{"compound": "diamond cubic Si", "space_group": "Fd-3m", "system": "Cd(i), charge +1, spin 1/2, about Td symmetry, nucleus: Si with 4 Si at 2.35 to 2.46 Å and 1 Cd at 2.80 Å, 2.8 Å from the atom with the most spin, mean of 6 alike", "method": "r²SCAN on HSE06 geometries", "remark": "this charge is never the stable one; probably depends on the cell's size", "net unpaired spin inside the atomic Voronoi polyhedron [electrons]": 0.012}
{"compound": "4H-SiC", "space_group": "P6_3mc", "system": "(V(C) + Cl(C)) complex, 4H polytype, charge +2, spin 1/2, on the quasi-cubic site of C and the quasi-cubic site of C, about C1 symmetry, nucleus: Si with 2 C at 2.01 to 2.04 Å and 3 Si at 2.30 to 2.65 Å, 2.65 Å from the atom with the most spin", "method": "HSE06 hybrid DFT", "net unpaired spin inside the atomic Voronoi polyhedron [electrons]": 0.106, "integrated s spin density inside the atomic PAW sphere [electrons]": -0.009, "atomic p spin population ρp (PAW sphere) [electrons]": 0.003, "d contribution to the site's PAW-sphere spin magnetisation [electrons]": 0.028}